Calculated properties

LiAg₂TaSe₄ (space group Ima2) by HSE06 (remark: doubtful: it includes the strain energy of another functional's geometry) → total-energy difference E − E(ordered P4̄2m) 262.3 meV atom⁻¹
MgAl₂Se₄ (space group P4̄2m), P222 atomic arrangement by PET-OMat-S (machine-learned potential) → total-energy difference E − E(ordered P4̄2m) -0.151 meV atom⁻¹